Al₂O₃ (amorphous, 7.2 surface F per nm²), surface Al atom (bonded to F and 3 O; 1.6 Å below the adsorbate-free surface's top heavy atom) beside intact adsorbed EtSH, coverage 0.90 per nm² by r2SCAN ΔSCF on r2SCAN+rVV10 geometries (remark: its lab check passed, but had no case like this; one small patch, and a learned potential made the glass; the surface is metastable, as it has a lower form; its calibration, in a metal, may not carry over; a bond of the surface opens) → Al 2p3/2 binding energy (referenced to the vacuum level of the adsorbate-free surface, calibrated to one measured line) 81.08 eV